First-principles data

Mn$_2$Ni$_4$Zn$_3$ (space group #12), (001) slab, 14.7 Å slab / HISS / magnetic moment: 1.10 μB/atom
U2Ir2In (space group P4/mbm), (100) surface, 11.4 Å film / GGA-PBEsol / magnetic moment: 0.60 μB/atom
ZrMoO$_4$ (space group #141), (110) slab, 7.0 Å slab / GGA-PBEsol (remark: doubtful: two programs disagree under PBEsol) / magnetic moment: 0.33 μB/atom
TaW$_4$Mo$_4$, slab model of the (100) surface, ~10 Å thick, indexed on the ordered crystal's axes, outermost Mo replaced by Cr / r2SCAN meta-GGA / magnetic moment: 0.71 μB/atom
BaCo$_2$O$_3$ (space group #10) / HISS / magnetic moment: 0.33 μB/atom
La$_2$Fe$_3$ (space group #164), (10$\bar{1}$0) slab, 7.0 Å slab / HISS / magnetic moment: 1.23 μB/atom
MnCo$_4$Ni$_4$ (space group #139), (100) slab, 3.7 Å slab / HSE12 (remark: doubtful) / magnetic moment: 1.78 μB/atom
CoAg (space group P3m1), (11-20) surface, 8.1 Å film / rev-vdW-DF2 / magnetic moment: 0.86 μB/atom